Calculated properties

Q: What does r2SCAN give for Mg3LiCu2 (P4/mmm) (on the lattice of Mg3LiAg2)?
A: The density of states within about 0.2 eV of the Fermi level is 0.338 states/eV per atom.